DFT results

crystal; system; theory; remark; passivation reaction energy (negative if exothermic) exchanging atoms with N2 molecules and O2 molecules (Fermi level at mid-gap of β-Ga2O3) [eV]
O vacancy with 2 N in place of 2 O beside it near the interface of amorphous Al2O3 on β-Ga2O3(-201); 1.1 Å into the amorphous Al2O3 from interface 1; HISS; "one site in one model; a lower structure may be missing; involves a charge at which two N have bonded as N2 or its anion; the defect moves or rebonds away from this site; includes a wider rearrangement of the stack; not checked against measurements"; 5.71